Computed values

Q: What does r2SCAN+rVV10 give for a Pca2_1 Hf0.5Zr0.5O2 (001) slab in vacuum (6 cation layers) (polar axis c, Hf and Zr in alternate planes, with 1 × (Cl⁻ added on the positive face and H⁺ added on the negative face) per 26 Å² cell) (remark: not checked against measurements)?
A: The mean d(M–O_2c) at the P⁻ surface is 2.01 Å, the avg. O Bader charge (bound to 2 cations, negative polar face) is -1.24 e, the mean d(M–O_3c) at the P⁻ surface is 2.17 Å, the avg. O Bader charge (bound to 3 cations, negative polar face) is -1.35 e, the mean bond distance to the cations for 2-coordinate OH on the negatively polarised face is 2.18 Å and the ⟨q_Bader⟩ for OH coordinated by 2 cations on the negative polar face is -0.68 e.

Task: estimate the r2SCAN+rVV10 result for a free-standing (100) film of 4 cation layers cut from polar orthorhombic (Pca21) HfO2 (polar axis c, in-plane lattice relaxed, with areas as cut, bare) (remark: not checked against measurements; the film left that phase as it relaxed, and what it became depends on the search).
Answer: average bond length of 2-fold coordinated surface O 1.97 Å, average Bader charge of 2-fold coordinated surface O -1.23 e, average bond length of 4-fold coordinated surface O 2.20 Å and average Bader charge of 4-fold coordinated surface O -1.36 e

Q: What does r2SCAN+rVV10 give for a Pca2_1 ZrO2 (100) slab in vacuum (4 cation layers) (polar axis c, bare) (remark: not checked against measurements; it may have no barrier to the lower form; only metastable)?
A: The mean bond length of oxygen with 2 cation neighbours on the face of higher vacuum level E_vac is 1.97 Å, the avg. O Bader charge (bound to 2 cations, higher-E_vac face) is -1.21 e, the mean bond length of oxygen with 3 cation neighbours on the face of higher vacuum level E_vac is 2.15 Å and the avg. O Bader charge (bound to 3 cations, higher-E_vac face) is -1.36 e.